According to ωB97M-V//ωB97X-D3(BJ), the reaction TaF5(g) + Si2Cl6(g) → Ta(SiCl3)F4(g) + SiCl3F(g) (remark: not checked against measurements) has an activation enthalpy at 298 K (from separated reactants, singlet path) of 115.6 kJ/mol. According to r²SCAN, interstitial K in amorphous ZrO2 (εF = Eg/2, referenced to the VBM) (remark: not checked against measurements; a learned potential made the glass) has a most stable charge state of 1 e. At the scalar-relativistic LDA level, an isolated Ni⁰–Ba⁰ atom pair (most stable electronic state found, E = 0 for the dissociated atoms) (remark: not checked against measurements) shows an interaction energy (1.3 Å apart) of 30.54 eV, an interaction energy (1.4 Å apart) of 17.25 eV, an interaction energy (1.5 Å apart) of 8.807 eV, an interaction energy (1.6 Å apart) of 3.480 eV, an interaction energy (1.8 Å apart) of -1.805 eV and an interaction energy (2 Å apart) of -3.580 eV. According to r2SCAN-D4/SMD//B3LYP-D4, Si–N bond cleavage in Si(OH)3-NHBH2 (a cluster model of SiBN) by HF together with H3O⁺ in aqueous solution (1 M pre-complexed etchant, +3 explicit H2O, associative route) (remark: this method missed its lab check; ωB97M-V's Si-N barriers are far below those from measured etch rates) has a Gibbs energy barrier at 25 °C (largest rise from the reactants or any minimum reached first) of 57.6 kJ/mol and a log10 of the Eyring rate per bond in s⁻¹ (25 °C, 1 mol/L of preassociated etchant) of 2.7. According to HSE06 on r2SCAN geometries, an O atom (bonded to 1 In and 2 Ga; 3.07 Å from the defect) at interstitial H (charge -1; as H on metal; nearest metals Zn at 1.7 Å, In at 2.2 Å, In at 2.2 Å, Ga at 2.9 Å and In at 3.3 Å) in low-density non-crystalline InGaZnO4 (mass density 4.75 g/cm³) (remark: such values missed their lab check; a learned potential made the glass; usually not the lowest form at this charge; includes a lasting rearrangement of the glass) has a quadrupole coupling C_Q of ¹⁷O of 6.31 MHz. According to ωB97M-V//ωB97X-D3(BJ), gaseous FeI3 (name: iron triiodide) has a Fe 3d share of the extra electron's orbital in the relaxed anion of 93 %, a Fe 4s share of the extra electron's orbital in the relaxed anion of 6 % and a root-mean-square radius of the extra electron's orbital in the relaxed anion of 0.9 Å. According to r²SCAN, the O_P–Zn_Ga complex in cubic GaP (charge 0, C3v symmetry, local vibrational mode: the 2nd highest of 2, in a phonon gap) (remark: its lab check passed, but had no case like this) has an isotope shift of the harmonic wavenumber (¹⁸O in place of ¹⁶O at the defect's O) of -10.1 cm-1. According to binary-encounter-Bethe (BEB) theory on Hartree-Fock orbitals with an ωB97M-V threshold, gaseous AlH2(OEt) (name: ethoxodihydridoaluminium) (remark: not checked against measurements) has a total electron-impact ionization cross section at 100 eV of 10.1 Å², a total electron-impact ionization cross section at 200 eV of 8.01 Å², a total electron-impact ionization cross section at 500 eV of 4.69 Å² and a total electron-impact ionization cross section at 1000 eV of 2.84 Å².